formula  space group  system  theory  remark  result
(110) TaWMoSi<sub>6</sub> surface  #107  slab thickness = 9.1 Å  GGA-PBEsol  doubtful  density of states N(E) averaged over approximately E<sub>F</sub> ± 0.2 eV 0.519 states/eV per atom
Ni2Cu7  P-31m  (10-10) surface, 3.7 Å film  HSE  -  density of states N(E) averaged over approximately E<sub>F</sub> ± 0.2 eV 0.223 states/eV per atom; spin polarization near E<sub>F</sub> -3.29 %; largest local spin magnetic moment μ<sub>spin</sub> 1.000 μ_B
(100) V<sub>7</sub>Ge surface  #139  slab thickness = 10.5 Å  vdW-DF2  -  density of states N(E) averaged over approximately E<sub>F</sub> ± 0.2 eV 1.385 states/eV per atom
(100) Au<sub>3</sub>Ag surface  #139  slab thickness = 4.1 Å  HSE  -  density of states N(E) averaged over approximately E<sub>F</sub> ± 0.2 eV 0.234 states/eV per atom
(110) Ni<sub>2</sub>AgSi surface  #123  slab thickness = 3.9 Å  HSE  -  density of states N(E) averaged over approximately E<sub>F</sub> ± 0.2 eV 0.382 states/eV per atom
(001) Rh<sub>5</sub>NiIn<sub>6</sub> surface  #10  slab thickness = 13.7 Å  optB88-vdW  -  density of states N(E) averaged over approximately E<sub>F</sub> ± 0.2 eV 0.439 states/eV per atom
(010) Fe<sub>5</sub>NiAl<sub>6</sub> surface  #65  slab thickness = 18.1 Å  GGA-PBEsol  -  density of states N(E) averaged over approximately E<sub>F</sub> ± 0.2 eV 0.909 states/eV per atom; largest local spin magnetic moment μ<sub>spin</sub> 1.906 μ_B
Ni<sub>5</sub>Al  -  (010) thin film, roughly 11 Å in thickness, a {110} face of the cubic parent, outermost nickel substituted with cobalt  GGA-PBEsol  -  density of states N(E) averaged over approximately E<sub>F</sub> ± 0.2 eV 1.365 states/eV per atom; spin polarization near E<sub>F</sub> -61.19 %; largest local spin magnetic moment μ<sub>spin</sub> 1.662 μ_B